Crystal  System  Method  Net spin moment of the cell [μB]  Largest spin moment on one atom [μB]
cubic calcium metasilicate perovskite  Co substitutional on Ca, 1 in 7  HISS  3  2.845